Simulation summary

* ScAuTi$_{2}$O$_{6}$ (space group I$\bar{4}$2m, no. 121): PBE computed min. direct gap 1.143 eV